DFT results

| Crystal | Space group | System | Method | Remark | Surface energy per unit area [J/m^2] |
|---|---|---|---|---|---|
| AlB2N3 | Imm2 | (100) surface, 8.2 Å film | LDA | doubtful: it includes the strain energy of another functional's geometry | 2.12 |
| Cu2O3Sr | Cmmm | (100) surface, 7.8 Å film | r2SCAN | - | 0.95 |